Calculated properties

Task: estimate the LAK result for Al2AsIn4PSb4 in C2.
Answer: electron band mass 0.08 m_0

Task: estimate the mBJ result for Sc2InYN4 (scandium indium yttrium nitride) in P4mm.
Answer: electron band mass 0.41 m_0

Q: What does rVV10 give for RbTaOI3Br in P1 (remark: doubtful)?
A: The electron band mass is 0.98 m_0.

Task: estimate the DFT-r2SCAN result for LiGaSe2 in P-4m2.
Answer: electron band mass 0.19 m_0

Q: What does DFT-HSE06 give for B2CaO4 in Cccm?
A: The electron band mass is 1.05 m_0.

Q: What does SCAN+rVV10 give for Ba2SrZn3O6 (barium strontium zinc oxide) in C2?
A: The electron band mass is 0.38 m_0.

Q: What does DFT-r2SCAN give for AuClCs2I2Rb2 in P2/m (remark: doubtful)?
A: The electron band mass is 0.70 m_0.

Q: What does revTPSS give for KNa2BiBr6 (potassium sodium bismuth bromide) in R3?
A: The electron band mass is 1.46 m_0.

Q: What does DFT-PBEsol give for KRb3Pd2H4 in Amm2?
A: The electron band mass is 0.31 m_0.

Task: estimate the optB88-vdW result for Ca4HIN2 in R-3m.
Answer: electron band mass 0.77 m_0

Task: estimate the DFT-PBEsol result for ScGa3Al4N8 in P3m1.
Answer: electron band mass 1.02 m_0

Task: estimate the DFT (LDA) result for BGa3P4 in Pmm2.
Answer: electron band mass 0.37 m_0

Task: estimate the DFT-HSE06 result for InGaBi2O8 (indium gallium bismuth oxide) in P-1.
Answer: electron band mass 0.22 m_0

Task: estimate the DFT-r2SCAN result for BaSr2O3 (barium strontium oxide) in Immm (remark: doubtful).
Answer: electron band mass 0.52 m_0

Q: What does rev-vdW-DF2 give for Mo3S5Te in Cm?
A: The electron band mass is 0.75 m_0.

Task: estimate the TASK result for RbPbI3 (rubidium lead iodide) in I4/mcm.
Answer: electron band mass 0.22 m_0

Q: What does r2SCAN+D3(BJ) give for AlCdGa3O8Zn in P-1?
A: The electron band mass is 0.26 m_0.

Q: What does mBJ give for SScSe3TlZn in P1?
A: The electron band mass is 0.66 m_0.

Q: What does r2SCAN+rVV10 give for BiCs2S3SeY in Pm?
A: The electron band mass is 0.39 m_0.

Q: What does DFT-HSE06 give for Rb3NaAuICl2 in Pm?
A: The electron band mass is 0.65 m_0.

Q: What does DFT-PBEsol give for LuTl2InCl6 (lutetium thallium indium chloride) in R3?
A: The electron band mass is 2.07 m_0.

Q: What does r2SCAN+D3(BJ) give for Na3AuI2 (sodium gold iodide) in I4/mmm?
A: The electron band mass is 0.59 m_0.

Q: What does DFT-r2SCAN give for Ge2O8SiSn in P-4?
A: The electron band mass is 0.59 m_0.

Task: estimate the mBEEF result for AlBiGaP in Cc.
Answer: electron band mass 0.06 m_0

Q: What does DFT-r2SCAN give for CdHg2Zn2S5 (cadmium mercury zinc sulfide) in Imm2?
A: The electron band mass is 0.12 m_0.

Q: What does DFT-r2SCAN give for BeCd3S2Te2 in Cm?
A: The electron band mass is 0.15 m_0.

Task: estimate the LMBJ result for NaSSbSe in R3m.
Answer: electron band mass 0.28 m_0

Task: estimate the DFT-r2SCAN result for Al5PAs4 in I-4 (remark: doubtful).
Answer: electron band mass 0.32 m_0

Q: What does r2SCAN+D4+SOC give for BaMgN12 (barium magnesium nitride) in F222?
A: The electron band mass is 0.79 m_0.

Q: What does r2SCAN+D4 give for BiGa2O8P in Cmmm (remark: doubtful: the gap is so narrow that the bands may be inverted)?
A: The electron band mass is 0.19 m_0.

Q: What does DFT (LDA) give for Ba2TiPtO6 in Fm-3m (remark: doubtful)?
A: The electron band mass is 0.38 m_0.

Q: What does DFT-r2SCAN give for Ca2HgZnS4 (calcium mercury zinc sulfide) in R3m?
A: The electron band mass is 0.22 m_0.